Calculated properties

(110) vacancy-ordered double perovskite cesium hexabromoplatinate surface, t$_{film}$ = 15.0 Å; DFT-r2SCAN; surface energy σ 0.13 J/m2
(11$\bar{2}$0) Al$_2$NP surface (space group No. 156), t$_{film}$ = 8.7 Å; DFT-PBE; surface energy σ 0.28 J/m2
(111) antifluorite lithium selenide surface, t$_{film}$ = 6.9 Å; DFT-PBE (remark: doubtful: it includes the strain energy of another functional's geometry); surface energy σ 0.28 J/m2
(100) ordered Hf$_{0.5}$Zr$_{0.5}$O$_2$ surface (space group No. 59), t$_{film}$ = 5.3 Å; BLYP (remark: doubtful: it includes the strain energy of another functional's geometry); surface energy σ 1.48 J/m2
(10$\bar{1}$0) TaMoN$_2$ surface (space group No. 164), t$_{film}$ = 9.9 Å; DFT (LDA); surface energy σ 2.50 J/m2
(001) Sr$_2$AgO$_4$ surface (space group No. 139), t$_{film}$ = 18.7 Å; AM05 (remark: doubtful: the reference from which the result counts may be unsound); surface energy σ 0.72 J/m2
FeB4 (space group Pnnm), (001) surface, 6.0 Å film; DFT (LDA) (remark: doubtful: it includes the strain energy of another functional's geometry); surface energy σ 2.79 J/m2
LiInSe2 (space group Pna21), (010) surface, 4.2 Å film; DFT-r2SCAN; surface energy σ 0.40 J/m2